Q: What does PBEsol+DMFT give for a thin (010)-oriented layer of PdRuO$_4$ (about 10 Å thick ({110} on the underlying tetragonal axes), with C for the outermost O)?
A: The theoretical bandgap energy is 0.00 eV.

Task: estimate the optB88-vdW result for CuRhV$_6$ (space group Pm$\bar{3}$).
Answer: mean density of states in a window of roughly ±0.4 eV centred on E$_F$ 1.090 states/eV per atom

Q: What does MACE-MPA-0 (machine-learned potential) give for a neutral missing arsenic atom (VAs) (site 1 of 5) in Ga$_4$B$_2$As$_5$Sb (space group P3m1) (36-atom cell, from the pure elements)?
A: The energy of formation is 1.90 eV.

Q: What does HSE give for a germanium-for-carbon substitution (GeC) (site 2 of 2) in Ti$_4$C$_3$O (space group Cmmm) (1 in 12)?
A: The mean density of states in a window of roughly ±0.4 eV centred on E$_F$ is 0.261 states/eV per atom.

Q: What does r2SCAN+D3(BJ)-ATM+SOC give for a (110)-oriented AgAuMg$_2$ surface (space group Fm$\bar{3}$m) (6.9 Å film) (remark: doubtful)?
A: The mean density of states in a window of roughly ±0.2 eV centred on E$_F$ is 0.369 states/eV per atom.

Q: What does MACE-MPA-0 (machine-learned potential) give for MnFeAl2 (space group I-4m2)?
A: The cell volume per atom is 13.1 Å3/atom.

Q: What does r²SCAN give for a (100)-oriented HgMnRb$_2$Cl$_6$ surface (space group Fm$\bar{3}$m) (7.2 Å film) (remark: not the ground state; doubtful: the run may have ended in a false, metastable or unconverged electronic or spin state)?
A: The IP is 6.48 eV.

Q: What does HSE give for As substituting for N (site 2 of 4) in Ca4TiN4 (space group P-1) (1 in 16)?
A: The lattice constant a is 6.003 Å, the unit cell dimension b is 5.971 Å, the lattice parameter c is 9.409 Å, the mean dopant–nearest-neighbour distance is 2.446 Å and the relative variation of the volume per atom is 4.333 %.

Task: estimate the PET-OMat-S (machine-learned potential) result for Ta3Mo4 (space group R-3m).
Answer: minimum optical phonon frequency ω$_{min}$ at the Γ point (imaginary modes negative) 126.4 1/cm

Task: estimate the GGA-PBEsol result for the (100) surface of YNbSn (space group P4/nmm) (10.4 Å film) (remark: doubtful).
Answer: mean density of states in a window of roughly ±0.2 eV centred on E$_F$ 1.031 states/eV per atom

Task: estimate the r²SCAN result for a (001) film of CsHg2GaSe4 (about 9 Å thick (on the ordered crystal's own axes), with Zn for the outermost Hg).
Answer: theoretical bandgap energy 2.13 eV

Task: estimate the PET-MAD-S 1.6 (machine-learned potential) result for Al$_3$Pd$_2$Sc$_3$Si (space group P$\bar{6}$2m).
Answer: minimum optical phonon frequency ω$_{min}$ at the Γ point (imaginary modes negative) 114.1 1/cm

Q: What does PET-OMAD-S (machine-learned potential) give for InAlBSb3 (space group Imm2)?
A: The Voigt–Reuss–Hill shear modulus is 24.27 GPa, the Young's modulus (Voigt–Reuss–Hill average) is 63.93 GPa, the Poisson's ratio ν$_H$ in the Hill approximation is 0.317, the longitudinal sound speed in the polycrystalline material is 4.099 km s⁻¹, the aggregate shear-wave velocity V$_S$ is 2.121 km s⁻¹ and the elastic Debye temperature θ$_D$ is 236.9 K.

Task: estimate the r2SCAN+rVV10 result for a (010)-oriented WMnAl$_2$O$_8$ surface (space group Cmmm) (9.7 Å film).
Answer: E$_{vac}$ − E$_{CBM}$ 6.27 eV

Task: estimate the MVS result for Ga$_6$InP$_2$N$_2$Sb$_3$ (space group Cm).
Answer: mean density of states in a window of roughly ±0.4 eV centred on E$_F$ 0.086 states/eV per atom

Q: What does r²SCAN give for a (100)-oriented β-platinic oxide surface (space group Pnnm) (11.2 Å film)?
A: The mean NN distance is 1.991 Å, the extent of the slab's atomic coordinates along the surface normal is 10.87 Å and the shortest nearest-neighbor distance is 1.970 Å.